Computed values

Q: What does r2SCAN energies of spin-polarised determinants give for NV⁻ in 3C-SiC with cap Sn+Sn and side C at (+2, +2, −2)% strain?
A: The singlet energy relative to the triplet is 0.036 eV.

Q: What does r2SCAN with broken-symmetry determinants give for an uncharged OV defect in a (+0.5, +0.5, −2)%-strained 3C-SiC crystal?
A: The singlet energy relative to the triplet is 0.18 eV.